Computed values

Compound  Case  Theory  Remark  Work function [eV]
Bi₃N₄  2D sheet  GGA-PBE  -  6.3
NbNBr  2D sheet, two layers, parallel, Br over Nb  PBE+D3(BJ)  doubtful  4.7
ZnAl2S4  sheet  PBE+D3(BJ)  doubtful  3.3
Cr2Se2Te  sheet, two layers, turned 180°, Te over Cr  LDA  doubtful  5.3
TaS2  sheet, two layers, turned 180°, S over Ta  r²SCAN  -  6.1
TiSSe  sheet, two layers, parallel, Se over Ti  vdW-DF-cx  doubtful  5.6
niobium diselenide  2D sheet  r²SCAN  -  5.6
Al₂PbGeI₂  2D sheet, two layers, parallel, I over Al  PBE+D3(BJ)  doubtful  3.8